Si2H6(ads) on (Co,Si)-terminated CoSi(100) with CO(ads) already present at 3.4 nm⁻², lateral cell area: 1.17 nm² by rev-vdW-DF2 (remark: it may split as it lands) => shortest bond from adsorbate Si to surface Co 2.32 Å, shortest bond from adsorbate H to surface Co 1.52 Å, longest Si-H bond length within the adsorbate 1.83 Å, Si-Si bond length within the adsorbate 2.43 Å